Simulation summary

With r2SCAN with HSE06 band edges, we obtain for zirconium at the lanthanum position in La<sub>3</sub>AgO<sub>6</sub> (P2/m, #10) (Wyckoff site 2n, x = 0.39, y = 0.5, z = 0.23, at equilibrium with the competing phases the compound would decompose into) (remark: further charges may be stable) a formation energy with Fermi level at valence band top (charge +1) of -0.30 eV. With r2SCAN with HSE06 band edges, we obtain for tungsten at the tantalum position in terbium tantalate (C2/c, #15) (remark: further charges may be stable; 4f levels left out) a transition level above valence band (+1/0) of 4.02 eV, a transition level below conduction band (+1/0) of 1.69 eV, a transition level above valence band (0/-1) of 4.71 eV, a transition level below conduction band (0/-1) of 0.99 eV, a transition level above valence band (-1/-3) of 5.47 eV and a transition level below conduction band (-1/-3) of 0.23 eV. Calculations on TiV2Fe3 (P4/mmm) with r2SCAN + spin-orbit coupling yield a magnetic anisotropy constant of -0.059 MJ/m³ and a magnetic anisotropy energy of -0.0058 meV per magnetic atom. Calculations on BaMnF4 (I41/amd) with r2SCAN + spin-orbit coupling yield a magnetic anisotropy constant of 0.025 MJ/m³ and a magnetic anisotropy energy of 0.019 meV per magnetic atom. With r2SCAN + spin-orbit coupling, we obtain for TiMnIr2 (P4/mmm) a magnetic anisotropy constant of 0.10 MJ/m³ and a magnetic anisotropy energy of 0.036 meV per magnetic atom. Calculations on the 197Au Mössbauer parameters of Ba<sub>2</sub>Cu<sub>3</sub>Au (Fmmm, #69) with r²SCAN yield a quadrupole splitting (Au) of 2.61 mm/s, a field gradient Vzz (Au) of 24.6 ×10²¹ V/m² and a field gradient's asymmetry (Au) of 0.05. Calculations on hole-type charge carriers in Hf<sub>2</sub>CuGe<sub>4</sub> (Cmcm, #63) with r2SCAN + spin-orbit coupling (remark: The undoped crystal's own electrons and holes change the coefficient by 10 μV/K or more up to 10²¹ per cm³ at 300 K, up to 10²¹ at 600 K and up to 10²¹ at 900 K, and the second set's often at heavier doping and lower temperature too. Those values hang on the overlap, and on giving electrons and holes the same relaxation time) yield a Seebeck coefficient at 600 K (doping 1e+18 per cm³) of 9 μV/K, a Seebeck coefficient at 600 K (doping 1e+19 per cm³) of 9 μV/K, a Seebeck coefficient at 600 K (doping 1e+20 per cm³) of 9 μV/K and a Seebeck coefficient at 600 K (doping 1e+21 per cm³) of 5 μV/K. Calculations on Cr<sub>2</sub>Ni<sub>9</sub>Zn (P4/mmm, #123) with r2SCAN + spin-orbit coupling yield a magnetic anisotropy constant of 0.55 MJ/m³, a magnetic anisotropy energy of 0.15 meV per magnetic atom, a magnetic anisotropy field of 5.9 T, a magnetic hardness parameter of 3.52 and a bound on the energy product of 11 kJ/m³. With r²SCAN, we obtain for Y<sub>4</sub>RhIr<sub>2</sub> (R-3m, #166) a field gradient Vzz (Ir) of -0.90 ×10²¹ V/m², a field gradient's asymmetry (Ir) of 0.00, a quadrupole coupling size (Ir) of 17.7 MHz and a highest NQR line (Ir) of 8.87 MHz. Calculations on YPt<sub>4</sub>Zn<sub>8</sub> (I4/mmm, #139) with r²SCAN yield a field gradient Vzz (Pt) of -17.3 ×10²¹ V/m² and a field gradient's asymmetry (Pt) of 0.60. Calculations on PbEuTe2 (P4/mmm) with r2SCAN+U yield a Neel temperature of 20 K, a mean field temperature of 28 K, a Curie Weiss temperature of -24 K, a magnon bandwidth of 2.3 meV and a fastest magnon speed of 1.2 km/s. With rVV10, we obtain for cubic Laves phase MgCu<sub>2</sub> a longitudinal speed of sound of 4.93 km/s, a transverse speed of sound of 2.50 km/s and a Debye temperature of 340 K. In experiments on it, the Debye temperature is 332 K (C15). Calculations on BaAgAuGeS<sub>4</sub> (C2, #5) with r2SCAN+rVV10 yield a rms displacement along one axis at 298 K (Ag) of 0.165 Å, a rms displacement along one axis at 298 K (Ba) of 0.125 Å, a rms displacement along one axis at 298 K (Au) of 0.130 Å, a rms displacement along one axis at 298 K (Ge) of 0.103 Å and a rms displacement along one axis at 298 K (S) of 0.119 Å. With HSE06, we obtain for S vacancy in Ir2S3 (Pbcn) (site 4c at 0 0.55 0.25) a transition level above valence band (0/-1) of 1.25 eV, a transition level below conduction band (0/-1) of 0.53 eV, a transition level above valence band (-1/-2) of 1.41 eV and a transition level below conduction band (-1/-2) of 0.37 eV. Calculations on Ti<sub>2</sub>VCo (P4/mmm, #123) with r2SCAN + spin-orbit coupling yield a magnetic anisotropy constant of -0.0025 MJ/m³ and a magnetic anisotropy energy of -0.0004 meV per magnetic atom. Calculations on Hg<sub>2</sub>GeO<sub>4</sub> (Fddd, #70) with r²SCAN yield a field gradient Vzz (Hg) of -50.4 ×10²¹ V/m², a field gradient's asymmetry (Hg) of 0.28, a quadrupole coupling size (Hg) of 472 MHz, a highest NQR line (Hg) of 239 MHz and a field gradient's asymmetry (Ge) of 0.65.